DFT (r2SCAN) run on Ir1 Mn1 P1 [Pnma] finished: magnetisation = 1.01 T, spin polarisation at Fermi level = -2 %
DFT (r2SCAN) run on Nb1 Ni1 Ru1 Zn1 [I-4m2] finished: states at the Fermi level per eV per atom of its element (Nb 4d) = 0.52, states at the Fermi level per eV per atom of its element (Ni 3d) = 0.32, states at the Fermi level per eV per atom of its element (Ru 4d) = 0.33, states at the Fermi level per eV per atom of its element (Zn 3d) = 0.012